Calculated properties

With transition-state theory on optB88-vdW//r2SCAN+rVV10, we obtain for the reaction HfCp(OMe)3 → Hf(C5H5)(OMe)2* + OMe* (HfCp(OMe)3 = (cyclopentadienyl)trimethoxohafnium) at a full inhibitor layer of butanethiol (bound by BuSH → C4H9S* + ½ H2; 6.1 per nm²), less one molecule per cell, on bare Cu(111) (1.48 nm² cell, gas at 10 Pa) (remark: not checked against measurements; the inhibitors move aside, over an unknown barrier; with estimated vibrations) a Arrhenius activation energy of the reaction from the adsorbed state (250 °C) of 2.99 eV, a log10 of the rate constant of the reaction from the adsorbed state in s⁻¹ (250 °C) of -18.3 and a log10 of the forward rate per site in s⁻¹, ignoring the reverse reaction (250 °C) of -23.5. With HSE06-D3(BJ)//r2SCAN+rVV10, we obtain for MoO2Cl2 adsorbed on a full inhibitor layer of 3-hexyne (bound by hexyne + H* → C6H11*; 2.8 per nm²), less one molecule per cell, on OH-covered wurtzite CoO(0001) (5.7 bridging OH/nm²) as a model for the native oxide on Co (simulation cell cross-section 1.40 nm²) (remark: not checked against measurements; includes a rearrangement of the surface) a molecular adsorption energy (negative if bound) of -2.06 eV. With transition-state theory on r2SCAN+rVV10, we obtain for the reaction [C4H9S]* + CCTBA → [C4H9S]Co2(CO)5(C6H10)* + CO (CCTBA = dicobalt hexacarbonyl tert-butylacetylene) at a full inhibitor layer of butanethiol (bound by BuSH → C4H9S* + ½ H2; 5.6 per nm²) on clean TiN(100) (1.78 nm² periodic slab, gas held at 10 Pa) (remark: not checked against measurements; from a constrained structure, not a true saddle; its electronic state is in doubt; the reference layer relaxed to a lower form; with estimated vibrations) a Arrhenius activation energy of the reaction from the adsorbed state (250 °C) of 6.24 eV, a log10 of the prefactor of the reaction from the adsorbed state in s⁻¹ (250 °C) of 12.9 and a log10 of the rate constant of the reaction from the adsorbed state in s⁻¹ (250 °C) of -47.2. With transition-state theory on rev-vdW-DF2//r2SCAN+rVV10, we obtain for the reaction [C4H7O]* + Hf(NMe2)4 → NMe2* + [C4H7O]Hf(NMe2)3* (Hf(NMe2)4 = tetrakis(dimethylamido)hafnium) at a full inhibitor layer of butanal (bound by butanal → C4H7O* + ½ H2; 5.4 per nm²), less one molecule per cell, on pristine Pt(111) (1.67 nm² periodic slab, gas held at 10 Pa) (remark: not checked against measurements; from a constrained structure, not a true saddle; the product can fall back, so it assumes a further step that takes 1 s; the reference layer relaxed to a lower form; with estimated vibrations) a log10 of the net rate per site in s⁻¹, ignoring competing reactions (150 °C) of -27.9, a log10 of the net rate per site in s⁻¹, ignoring competing reactions (250 °C) of -26.1 and a log10 of the net rate per site in s⁻¹, ignoring competing reactions (350 °C) of -24.8. Calculations on the reaction MoCl5 → MoCl4* + Cl* at a full inhibitor layer of aniline (bound by aniline + OH* → C6H6N* + H2O; 3.8 per nm²) on disordered RuO2 layer on Ru(0001), with 3.8 OH per nm² (a model of ruthenium's native oxide) (1.57 nm² cell, gas at 10 Pa) with transition-state theory on optB88-vdW//r2SCAN+rVV10 (remark: not checked against measurements; from a constrained structure, not a true saddle; its electronic state is in doubt; one patch of a glass that a learned potential made; the adsorbed precursor is ionized, so this holds only at about one per cell; the top may be a constrained point on the way into the layer; with estimated vibrations) yield a log10 of the rate constant of the reaction from the adsorbed state in s⁻¹ (400 °C) of 4.1. With transition-state theory on optB88-vdW//r2SCAN+rVV10, we obtain for tetrakis(dimethylamido)hafnium adsorbed on a full inhibitor layer of (dimethylamino)trimethylsilane (bound by SiMe3(NMe2) → SiC3H9* + C2H6N*; 1.1 per nm²), less one molecule per cell, on 0.50 ML O/Mo(110) in the (2×1) phase (3-fold hollow sites) (simulation cell cross-section 1.82 nm²) (remark: not checked against measurements; with estimated vibrations) a Arrhenius activation energy of molecular desorption (250 °C) of 2.82 eV, a log10 of the rate constant of molecular desorption in s⁻¹ (150 °C) of -9.2, a log10 of the rate constant of molecular desorption in s⁻¹ (250 °C) of -2.7 and a log10 of the rate constant of molecular desorption in s⁻¹ (350 °C) of 1.6. With r2SCAN+rVV10, we obtain for the reaction O-H* + Si(NCO)4 → O-Si(NCO)3* + HNCO at a full inhibitor layer of (dimethylamino)trimethylsilane (bound by SiMe3(NMe2) + H* → SiC3H9* + C2H7N; 2.8 per nm²), less one molecule per cell, on amorphous SiO2 with 4.1 OH per nm² (1.45 nm² cell) (remark: not checked against measurements; one patch of a glass that a learned potential made; the slab has a lower form) a transition-state energy (relative to the separated reactants) of 0.73 eV, an activation barrier (from the adsorbed state) of 1.65 eV, a shift of the transition-state energy by the inhibitor (inhibited less uninhibited surface, each at its best site) of 0.50 eV, a reaction energy (from the separated reactants to the adsorbed products) of -0.92 eV and a reaction energy (from the separated reactants to the separated products) of -0.44 eV. With transition-state theory on r2SCAN+rVV10, we obtain for the reaction O-H* + Hf(NO3)4 → O-Hf(NO3)3* + HNO3 at a full inhibitor layer of (dimethylamino)trimethylsilane (bound by SiMe3(NMe2) + H* → SiC3H9* + C2H7N; 2.5 per nm²), less one molecule per cell, on non-crystalline HfO2 with 6.7 surface OH groups per square nanometer (1.19 nm² periodic slab, gas held at 10 Pa) (remark: not checked against measurements; from a constrained structure, not a true saddle; one patch of a glass that a learned potential made; the true top may be higher; with estimated vibrations) a log10 of the net rate per site in s⁻¹, ignoring competing reactions (150 °C) of -2.8, a log10 of the net rate per site in s⁻¹, ignoring competing reactions (250 °C) of 0.4 and a log10 of the net rate per site in s⁻¹, ignoring competing reactions (350 °C) of 2.4. Calculations on the reaction Ru(chd)(CO)2* + H2 → Ru(chd)(CO)2(H2) (which leaves the surface) on amorphous Ta2O5 with 4.7 OH/nm² after Ru(chd)(CO)3 → Ru(chd)(CO)2* + CO (simulation cell cross-section 1.27 nm²) with ωB97M-V//r2SCAN+rVV10 (remark: not checked against measurements; one patch of a glass that a learned potential made; the precursor's own reaction is doubtful; the saddle may be that of another motion; the slab has a lower form) yield an activation barrier (from the adsorbed state) of 0.62 eV and a transition-state energy (relative to the separated reactants) of 0.51 eV. Calculations on the reaction Hf(NMe2)4 → C8H23HfN4* + H* (by C-H scission; Hf(NMe2)4 = tetrakis(dimethylamido)hafnium) at a full inhibitor layer of butyltrihydroxysilane (bound by Si(nBu)(OH)3 → SiC4H11O3* + ½ H2; 5.1 per nm²), less one molecule per cell, on bare Ru(0001) (1.57 nm² cell) with optB88-vdW//r2SCAN+rVV10 (remark: not checked against measurements; from a constrained structure, not a true saddle; the reference layer relaxed to a lower form) yield a transition-state energy (relative to the separated reactants) of 1.91 eV, an activation barrier (from the adsorbed state) of 2.75 eV and a shift of the transition-state energy by the inhibitor (inhibited less uninhibited surface, each at its best site) of 4.64 eV. With transition-state theory on optB88-vdW//r2SCAN+rVV10, we obtain for HfCl4 adsorbed on a full inhibitor layer of CF3C2H4SH (bound by CF3C2H4SH → C3H4SF3* + ½ H2; 6.1 per nm²), less one molecule per cell, on pristine W(110) (1.48 nm² periodic slab, gas held at 10 Pa) (remark: not checked against measurements; the reference layer relaxed to a lower form; with estimated vibrations) a log10 of the equilibrium fractional coverage by the intact molecule, ignoring reactions (250 °C) of -8.5. Calculations on the reaction [C6H6N]* + MoO2Cl2 → Cl* + [C6H6N]MoO2Cl at a full inhibitor layer of aniline (bound by aniline + OH* → C6H6N* + H2O; 4.9 per nm²), less one molecule per cell, on hydroxylated wurtzite ZnO(0001) (5.6 bridging OH/nm²) (1.44 nm² periodic slab, gas held at 10 Pa) with transition-state theory on HSE06-D3(BJ)//r2SCAN+rVV10 (remark: not checked against measurements; an unconfirmed saddle; the polar slab has an unscreened field; with estimated vibrations) yield a Arrhenius activation energy of the reaction from the adsorbed state (400 °C) of 0.13 eV, a log10 of the rate constant of the reaction from the adsorbed state in s⁻¹ (400 °C) of 12.3, a log10 of the reverse rate constant in s⁻¹ (400 °C) of 12.4 and a log10 of the reaction probability per collision (400 °C) of -0.9. With r2SCAN+rVV10, we obtain for MoCl5 adsorbed on a full inhibitor layer of ethanol (bound by EtOH → C2H5O* + H*; 5.1 per nm²) on bare C54-phase TiSi2(001) (simulation cell cross-section 1.57 nm²) (remark: the adsorbed precursor is ionized, so this holds only at about one per cell; the slab has a lower form) a shortest distance from the molecule's Cl to an inhibitor's H of 2.63 Å, a height of the precursor's Mo above the undisturbed layer's top heavy atom of 2.3 Å and a net Bader charge of the adsorbed molecule of -0.78 e. With r2SCAN+rVV10, we obtain for the reaction Ru(CO)3(tmm·H)* + H2 → RuH(CO)3* + tmm·H2 on Si(100)-(2×1), with one H on each dimer atom, carrying the product of Si-H* + Ru(tmm)(CO)3 → Si-Ru(CO)3(tmm·H)* (1.18 nm² cell) (remark: not checked against measurements; the precursor's own reaction is doubtful) an activation barrier (from the adsorbed state) of 1.26 eV, a transition-state energy (relative to the separated reactants) of 1.22 eV, a reaction energy (from the separated reactants to the adsorbed products) of -0.48 eV, a reaction energy (from the separated reactants to the separated products) of 0.73 eV and a desorption energy of the gaseous product of 1.21 eV. Calculations on the reaction Ru(EtCp)2 → C14H17Ru* + H* (by C-H scission; Ru(EtCp)2 = bis(ethylcyclopentadienyl)ruthenium) at a full inhibitor layer of trimethoxy(propyl)silane (bound by Si(nPr)(OMe)3 → SiC6H15O3* + ½ H2; 1.4 per nm²) on bare Co(0001) (1.47 nm² cell, gas at 10 Pa) with transition-state theory on optB88-vdW//r2SCAN+rVV10 (remark: not checked against measurements; an unconfirmed saddle; the inhibitors move aside, over an unknown barrier; with estimated vibrations) yield a log10 of the reverse rate constant in s⁻¹ (250 °C) of 5.8 and a log10 of the reaction probability per collision (250 °C) of -2.8. With HSE06-D3(BJ)//r2SCAN+rVV10, we obtain for the reaction HfCl4 → HfCl3* + Cl* at a full inhibitor layer of butanethiol (bound by BuSH + OH* → C4H9S* + H2O; 5.2 per nm²) on non-crystalline InGaZnO4 with 6.9 surface OH groups per square nanometer (simulation cell cross-section 1.16 nm²) (remark: not checked against measurements; a surface atom is drawn up, over an unknown barrier; one patch of a glass that a learned potential made; the slab has a lower form; the top may be a constrained point on the way into the layer) a transition-state energy (relative to the separated reactants) of 0.25 eV and a shift of the transition-state energy by the inhibitor (inhibited less uninhibited surface, each at its best site) of 2.11 eV. Calculations on the reaction O-H* + MoCl5 → O-MoCl4* + HCl at a full inhibitor layer of butanal (bound by butanal + H* → C4H9O*; 3.0 per nm²), less one molecule per cell, on hydroxylated m-ZrO2(-111) slab carrying 4.5 bridging OH per nm² (1.33 nm² periodic slab, gas held at 10 Pa) with transition-state theory on rev-vdW-DF2//r2SCAN+rVV10 (remark: not checked against measurements; with estimated vibrations) yield a log10 of the net rate per site in s⁻¹, ignoring competing reactions (250 °C) of 4.1, a log10 of the net rate per site in s⁻¹, ignoring competing reactions (400 °C) of 3.8 and a log10 of the net rate per site in s⁻¹, ignoring competing reactions (550 °C) of 3.3. Calculations on the reaction [C8H18O3P]* + Mo(CO)6 → [C8H18O3P]Mo(CO)5* + CO at a full inhibitor layer of octylphosphonic acid (bound by OctPO3H2 + NH2* → PC8H18O3* + NH3; 4.3 per nm²) on a-Si3N4 with 4.3 NH2/nm² and 4.3 NH/nm² (1.16 nm² periodic slab, gas held at 10 Pa) with transition-state theory on HSE06-D3(BJ)//r2SCAN+rVV10 (remark: not checked against measurements; from a constrained structure, not a true saddle; its edge-sharing tetrahedra may be unusually reactive; one patch of a glass that a learned potential made; the slab has a lower form; with estimated vibrations) yield a Arrhenius activation energy of the reaction from the adsorbed state (250 °C) of 4.84 eV, a log10 of the rate constant of the reaction from the adsorbed state in s⁻¹ (250 °C) of -34.4 and a log10 of the reaction probability per collision (250 °C) of -46.9. Calculations on the reaction O-H* + MoO2Cl2 → O-MoO2Cl* + HCl at a full inhibitor layer of butylsilane (bound by SiH3(nBu) + H* → SiC4H11* + H2; 2.7 per nm²), less one molecule per cell, on non-crystalline Al2O3 with 7.2 surface OH groups per square nanometer (1.11 nm² periodic slab, gas held at 10 Pa) with transition-state theory on ωB97M-V//r2SCAN+rVV10 (remark: not checked against measurements; a higher saddle may lie on the way; an unconfirmed saddle; one patch of a glass that a learned potential made; the slab has a lower form; with estimated vibrations) yield a Arrhenius activation energy of the reaction from the adsorbed state (400 °C) of 0.45 eV, a log10 of the rate constant of the reaction from the adsorbed state in s⁻¹ (400 °C) of 9.9, a log10 of the reverse rate constant in s⁻¹ (400 °C) of 10.8 and a log10 of the reaction probability per collision (400 °C) of -2.8. With transition-state theory on optB88-vdW//r2SCAN+rVV10, we obtain for the reaction Ru(EtCp)2 → C14H17Ru* + H* (by C-H scission; Ru(EtCp)2 = bis(ethylcyclopentadienyl)ruthenium) on bare Ir(111) (1.02 nm² cell, gas at 10 Pa) (remark: r2SCAN+rVV10 missed its lab check on sticking probabilities; a higher saddle may lie on the way; assumes that the H is carried off; crowded by its periodic images; the adsorbed molecule has a nearly broken bond; with estimated vibrations) a log10 of the net rate per site in s⁻¹, ignoring competing reactions (150 °C) of 2.7, a log10 of the net rate per site in s⁻¹, ignoring competing reactions (250 °C) of 4.0, a log10 of the net rate per site in s⁻¹, ignoring competing reactions (350 °C) of 4.1 and a log10 of the net rate per site in s⁻¹, ignoring competing reactions (450 °C) of 4.1. Calculations on the reaction Ge-H* + SiCl4 → Ge-Cl* + SiHCl3 on Ge(100) (2×1) reconstructed surface with every dimer atom capped by one H (simulation cell cross-section 1.28 nm²) with optB88-vdW//r2SCAN+rVV10 (remark: r2SCAN+rVV10 missed its lab check on barriers) yield an activation barrier (from the adsorbed state) of 1.31 eV and a transition-state energy (relative to the separated reactants) of 0.88 eV. Calculations on the reaction O-H* + MoO2Cl2 → O-MoOCl2(OH)* on hydroxylated hexagonal La2O3(0001), with 10.0 OH per nm² (1.20 nm² cell) with optB88-vdW//r2SCAN+rVV10 (remark: r2SCAN+rVV10 missed its lab check on barriers; a higher saddle may lie on the way; other bonds change too; the saddle may be that of another motion; the slab has a lower form; the surface has many forms, and lower ones may exist) yield a transition-state energy (relative to the separated reactants) of -2.05 eV. Calculations on tricarbonyl(trimethylenemethane)ruthenium adsorbed on Si0.5Ge0.5(100), with OH on each dimer's Si and H on its Ge, on alternate sides of the row (1.22 nm² cell) with rev-vdW-DF2//r2SCAN+rVV10 (remark: not checked against measurements; one random arrangement of the alloy) yield a molecular adsorption energy (negative if bound) of -0.56 eV.